With r²SCAN shifted to the HSE06 gap, we obtain for NiPu2O8 [C2/m, monoclinic] a computed offset of the absorption onset above the band gap of 0.25 eV, a threshold energy for direct absorption of 10 per micrometer of 2.59 eV, an absorption coefficient at 589 nm from direct transitions of 0.00 per μm and a limiting efficiency of a 0.5-micrometre-thick solar cell based on the direct absorption spectrum of 11.2 %.
With r²SCAN+rVV10 shifted to the HSE06 gap, we obtain for C14H20CuN4O12Zn [P-1, triclinic] a computed offset of the absorption onset above the band gap of 0.60 eV, a threshold energy for direct absorption of 10 per micrometer of 3.36 eV, an absorption coefficient at 589 nm from direct transitions of 0.00 per μm and a limiting efficiency of a 0.5-micrometre-thick solar cell based on the direct absorption spectrum of 3.5 %.
Calculations on Hf2Pd2GaBi [I-42d, tetragonal] with r²SCAN shifted to the HSE06 gap yield a computed offset of the absorption onset above the band gap of 0.62 eV, a threshold energy for direct absorption of 10 per micrometer of 1.47 eV, an absorption coefficient at 589 nm from direct transitions of 43 per μm and a limiting efficiency of a 0.5-micrometre-thick solar cell based on the direct absorption spectrum of 9.1 %.
With r²SCAN shifted to the HSE06 gap, we obtain for Cu2MgSiSeS3 [Cm, monoclinic] a computed offset of the absorption onset above the band gap of 0.12 eV, a threshold energy for direct absorption of 10 per micrometer of 3.64 eV, an absorption coefficient at 589 nm from direct transitions of 0.00 per μm and a limiting efficiency of a 0.5-micrometre-thick solar cell based on the direct absorption spectrum of 6.8 %.
Calculations on Rb3Na2RhF9 [P-3m1, trigonal] with r²SCAN shifted to the HSE06 gap yield a computed offset of the absorption onset above the band gap of 0.01 eV, a threshold energy for direct absorption of 10 per micrometer of 5.00 eV, an absorption coefficient at 589 nm from direct transitions of 1.1 per μm and a limiting efficiency of a 0.5-micrometre-thick solar cell based on the direct absorption spectrum of 18.8 %.
Calculations on Li5OsO5 [C2/m, monoclinic] with r²SCAN shifted to the HSE06 gap yield a computed offset of the absorption onset above the band gap of 0.02 eV, a threshold energy for direct absorption of 10 per micrometer of 2.84 eV, an absorption coefficient at 589 nm from direct transitions of 0.00 per μm and a limiting efficiency of a 0.5-micrometre-thick solar cell based on the direct absorption spectrum of 7.9 %.
With r²SCAN+rVV10 shifted to the HSE06 gap, we obtain for Ba5GeSb2 [Pnma, orthorhombic] a computed offset of the absorption onset above the band gap of 0.06 eV, a threshold energy for direct absorption of 10 per micrometer of 1.27 eV, an absorption coefficient at 589 nm from direct transitions of 42 per μm and a limiting efficiency of a 0.5-micrometre-thick solar cell based on the direct absorption spectrum of 27.5 %.
Calculations on Tl2Tb2HfSe6 [C2/m, monoclinic] with r²SCAN+rVV10 shifted to the HSE06 gap (remark: 4f levels left out) yield a computed offset of the absorption onset above the band gap of 0.87 eV, a threshold energy for direct absorption of 10 per micrometer of 3.09 eV, an absorption coefficient at 589 nm from direct transitions of 0.00 per μm and a limiting efficiency of a 0.5-micrometre-thick solar cell based on the direct absorption spectrum of 7.1 %.